DFT results

* magnesium dititanate (space group C2/c): r2SCAN shifted to the HSE06 gap refractive index at 589 nm (along b) 2.20, refractive index at 589 nm (nearly perpendicular to the ab plane) 2.22, refractive index at 589 nm (at 10° from a) 2.31; vs measured: MgTi2O5 (Cmcm): refractive index = 2.19 (at 589 nm, middle principal value)
* CrTeBr (space group P3m1): r2SCAN+rVV10 shifted to the HSE06 gap refractive index at 589 nm (across c) 3.48, refractive index at 589 nm (along c) 2.99
* AcGaRuO6 (space group P-31c): r2SCAN shifted to the HSE06 gap refractive index at 589 nm (across c) 2.56, refractive index at 589 nm (along c) 2.47
* C13H11BrN2O3S (space group P21): r2SCAN+rVV10 shifted to the HSE06 gap refractive index at 589 nm (along a) 1.96, refractive index at 589 nm (along b) 2.07, refractive index at 589 nm (perpendicular to the ab plane) 2.18